| compound | case | method | remark | average phonon-defect relaxation rate 1/τ at 2 THz, force-constant change only [ns⁻¹] | average phonon-defect relaxation rate 1/τ at 3 THz, force-constant change only [ns⁻¹] | average phonon-defect relaxation rate 1/τ at 4 THz, force-constant change only [ns⁻¹] | average phonon-defect relaxation rate 1/τ at 6 THz, force-constant change only [ns⁻¹] | average phonon-defect relaxation rate 1/τ at 8 THz, force-constant change only [ns⁻¹] | average phonon-defect relaxation rate 1/τ at 12 THz, force-constant change only [ns⁻¹] |
|---|---|---|---|---|---|---|---|---|---|
| zinc-blende SiC | substitutional Li on the C site, defect charge +3, off-center Li resembling an interstitial next to a vacancy, scattering by free carriers excluded, 1e20 defects per cm³ | HSE06 (partly with r2SCAN force constants) + T-matrix and Boltzmann transport | the same calculation in r2SCAN missed its lab check on dopants that give free carriers; the defect's scattering is probably a little low; from a small supercell, whose images affect the defect strongly | 0.48 | 3.7 | 27 | 270 | 140 | 130 |